{"compound": "the reaction CHCHCHCO* → CCHCHCO* + H* on Ru(0001)", "method": "harmonic transition-state theory on rev-vdW-DF2", "remark": "this method missed its lab check on barriers", "log10 of the rate constant of the forward reaction in s⁻¹ at 200 °C": 11.4, "log10 of the rate constant of the forward reaction in s⁻¹ at 300 °C": 11.7, "log10 of the rate constant of the forward reaction in s⁻¹ at 400 °C": 12.0, "log10 of the site-normalized backward rate constant in s⁻¹ at unit coverages, 300 °C": 7.8}
{"compound": "reaction Mo(C6H6)* → Mo(cyclo[CCHCHCHCHCH])* + H* on Mo(321)", "method": "harmonic transition-state theory on optB88-vdW//rev-vdW-DF2", "remark": "the same calculation in rev-vdW-DF2 missed its lab check on barriers; the barrier may be far too high, as the path may not begin at the reactant's lowest pose", "log10 of the rate constant of the forward reaction in s⁻¹ at 200 °C": 4.7, "log10 of the rate constant of the forward reaction in s⁻¹ at 300 °C": 6.3, "log10 of the rate constant of the forward reaction in s⁻¹ at 400 °C": 7.4, "log10 of the site-normalized backward rate constant in s⁻¹ at unit coverages, 300 °C": 2.0}